{"formula": "(0001)-oriented α-Al₂O₃ with its surface hydroxylated to 15.3 bridging OH per nm²", "case": "surface O atom (bonded to H and 2 Al, and to Al of the adsorbate; donating 2 H bonds to O; 0.2 Å above the adsorbate-free surface's top heavy atom) beside the adsorbed product of the step O-H* + AlMe3 → O-AlMe2* + CH4, surface coverage 0.73 nm⁻²", "xc": "PBEsol ΔSCF on r2SCAN+rVV10 geometries", "remark": "its lab check passed, but had no case like this; the product may have lower forms", "O 1s core ionization energy (relative to the vacuum level of the surface with no adsorbate, calibrated using one experimental peak) [eV]": 536.06, "O 1s core-level shift with respect to the substrate line [eV]": 1.72}
{"formula": "reaction Rh(Me-amd)(CO)2(g) → Rh(s) + CH3NC(CH3)NCH2(g) + 2 CO(g) + 1/2 H2(g)", "case": "Me-amd: N,N'-dimethylacetamidinate", "xc": "rev-vdW-DF2", "remark": "this method missed its lab check, putting depositions too far uphill", "reaction energy from total electronic energies [eV]": 2.49, "Gibbs free energy change at 200 °C for gaseous reactants and products each at 1 bar [eV]": 0.56, "Gibbs free energy change at 300 °C for gaseous reactants and products each at 1 bar [eV]": 0.22, "Gibbs free energy change at 400 °C for gaseous reactants and products each at 1 bar [eV]": -0.12}
{"formula": "otherwise hydrogen-covered silicon (001)-(2×1) surface with SB steps in the nonrebonded configuration", "case": "reaction AsH2C(CH3)3(g) → AsHC(CH3)3* + H* (dissociative adsorption) at two neighbouring atoms of a step's edge (bare Si and bare Si), 4.73 nm² slab cell", "xc": "RPBE//r2SCAN+rVV10", "remark": "r2SCAN+rVV10 missed its lab check on barriers; a spin crossing wasn't calculated", "Ea (relative to the adsorbed state) [eV]": 0.07, "saddle-point energy relative to the separated reactants [eV]": -0.05, "reverse barrier relative to an intermediate state [eV]": 1.49}
{"formula": "H-passivated Si(001)-(2×1) with one P atom immediately below the reaction site", "case": "reaction BH3(g) + H* → BH2* + H2(g) (exchange with a surface group; the two bonds swap partners) at a surface Si atom, 2.36 nm² slab cell", "xc": "r2SCAN+rVV10", "remark": "not checked against measurements; a state may be no true minimum", "energy of reaction from isolated reactants to adsorbed products, before any product desorbs [eV]": -0.29, "E_des (product) [eV]": 0.02}
{"formula": "Ir (iridium)", "sg": "Fm-3m, no. 225", "case": "(501) facet, unreconstructed (100) vicinal", "xc": "LDA on rescaled PBEsol geometries", "remark": "not checked against measurements", "vacuum work function [eV]": 5.6, "lab value": "Ir (fcc, Fm-3m): work function 5.27 eV (298 K)"}
{"formula": "AlSb", "sg": "F-43m", "case": "As on Al's site", "xc": "G0W0 from r2SCAN + r2SCAN+rVV10 relaxation energies", "remark": "spin-orbit coupling matters here, and is left out; not converged with the cell's size; not checked against measurements", "(0/+) donor level above the valence band [eV]": 0.76}
{"formula": "non-crystalline InGaZnO₄ formed by cooling at 3 kelvin per picosecond", "case": "In atom (bonded to 5 O at 2.06 to 2.31 Å) (the higher in coupling of 2 such), defect-free, melt-quenched sample 5", "xc": "HSE06 on r2SCAN geometries", "remark": "such values missed their lab check, which had only other elements; a learned potential made the glass", "¹¹⁵In NMR quadrupolar coupling parameter C_Q [MHz]": 338}
{"formula": "fluorite-type cobalt disilicide", "sg": "Fm-3m, no. 225", "case": "vacancy–niobium defect pair (V_Co–Nb_Co), in the lowest-energy configuration along its migration path", "xc": "r²SCAN", "remark": "a rival form or path lies close; not checked against measurements", "relaxation volume [Å^3]": 10.0}
{"formula": "reaction cymene* + O* → cyclo[C(CH(CH2)(CH3))CHCHC(CH3)CHCH]* + OH* on Ru(10-15)", "case": "cymene: p-cymene", "xc": "harmonic transition-state theory on rev-vdW-DF2", "remark": "this method missed its lab check on barriers", "log10(kf/s⁻¹) at 200 °C, per site at unit coverages": -1.7, "log10(kf/s⁻¹) at 300 °C, per site at unit coverages": 0.8, "log10(kf/s⁻¹) at 400 °C, per site at unit coverages": 2.6, "common logarithm of the rate constant of the back reaction in s⁻¹ per site, at 300 °C and unit coverages": 0.4}
{"formula": "N_O defect in a-In-Zn-O (In/Zn = 1/1)", "case": "original O-site coordination: 1 Zn + 2 In at 1.95, 2.05 and 2.11 Å, respectively", "xc": "DD-PBE0", "remark": "a learned potential made the glass; not checked against measurements, and a related check on crystals missed; one site in one model", "reaction energy Er for occupying the vacant O site from ½N₂ (charge state going from 0 to -1, electron chemical potential at the CBM, negative if downhill) [eV]": 0.70, "reaction energy Er for occupying the vacant O site from ½N₂ (charge state going from +2 to -1, electron chemical potential at the CBM, negative if downhill) [eV]": 0.16}
{"formula": "gaseous Si(iPr)F3", "case": "name: trifluoro(isopropyl)silane", "xc": "r2SCAN-D4//ωB97X-D3(BJ)", "remark": "not checked against measurements", "ionisation energy (vertical) [eV]": 10.89, "adiabatic ionisation energy [eV]": 9.88}
{"formula": "gas-phase reaction AlCl3(thf) → AlCl3 + THF", "case": "thf: tetrahydrofuran", "xc": "PBE0-D3(BJ)", "remark": "this method missed its lab check", "bond dissociation enthalpy at 298 K [kJ/mol]": 150.0, "reaction entropy ΔSr (298 K, 1 bar) [J/(mol K)]": 162}
{"formula": "TiSi (titanium monosilicide)", "sg": "Pnma, no. 62", "case": "random distribution of titanium vacancies, 12% of Ti sites, equivalent to 6.2 per 100 total lattice sites", "xc": "GGA-PBEsol", "typical Ti–Ti nearest-neighbor distance [Å]": 3.14, "typical shortest Ti–Si distance for each Ti atom [Å]": 2.53, "typical Si–Si nearest-neighbor distance [Å]": 2.37}
{"formula": "reaction H₂O + Ge(OH)₃(GeH₃) → GeH₄ + Ge(OH)₄ in aqueous solution", "case": "pure water as a continuum only, non-dissociated solutes at 1 mol/L", "xc": "ωB97M-V/SMD//B3LYP-D4", "remark": "checked against only a few measurements", "change in Gibbs energy on reaction at 25 °C [kJ/mol]": -9.5, "electronic reaction energy [kJ/mol]": 5.3}
{"formula": "amorphous Ga₂O₃ (a-Ga₂O₃)", "case": "Ga atom (bonded to 5 O; 3.67 Å from the defect) at an O vacancy (charge 0; the missing O was bonded to 3 Ga; nearest metals Ga at 1.6 Å, Ga at 1.6 Å, Ga at 1.9 Å, Ga at 3.4 Å and Ga at 3.5 Å)", "xc": "HSE06 on r2SCAN geometries", "remark": "such values missed their lab check; a learned potential made the glass", "nuclear quadrupole coupling constant C_Q of ⁷¹Ga [MHz]": -15.7}
{"formula": "crystalline Si₃Ge (P-4m2) with 7.5×10²⁰ cm⁻³ of B impurities at 2.08% Si-site occupancy", "case": "ordered alloy, periodic array of neutral dopants, site beside 4 Si, at the undoped r2SCAN lattice, site symmetry -42m, no spin-orbit coupling", "xc": "TASK on r2SCAN geometries", "remark": "not checked against measurements; another form is close in energy, and other methods may prefer it", "relative band velocity at EF (doped/undoped, with the dopant-array band-folding correction)": 1, "Bloch character of the unfolded band at the Fermi energy [%]": 99, "B-projected weight of the band at EF [%]": 1.9, "host band weight on the substitution site before doping (at the Fermi surface) [%]": 1.3}